| crystal | space group | functional | remark | formation energy from the elements [eV per atom] | experimental value |
|---|---|---|---|---|---|
| BaMg2V2O8 | R-3, rhombohedral | PBE+U | - | -2.88 | - |
| Rb2SrPbBr6 | P21/c, monoclinic | PBE+D3(BJ) | doubtful: it includes the strain energy of another functional's geometry | -1.86 | - |
| PdCo3 | Cmmm, orthorhombic | LAK | doubtful: it includes the strain energy of another functional's geometry | 0.13 | - |
| ordered W0.75Mo0.25Si2 | P2/m, monoclinic | DFT-PBEsol | - | -0.49 | - |
| LaAl2 | Cmmm, orthorhombic | MACE-MPA-0 (machine-learned potential) | - | -0.33 | LaAl2 (Fd-3m): formation enthalpy = -36 kcal/mol, or -0.52 eV/atom (298 K) |
| Hg2SSe | P3m1 | WC | - | -0.28 | - |
| LuPt2Si2 | I4/mmm, tetragonal | DFT-PBE | doubtful: it includes the strain energy of another functional's geometry | -0.92 | - |
| Ba2AsNbO6 | P4/mmm, tetragonal | MACE-MPA-0 (machine-learned potential) | - | -2.51 | - |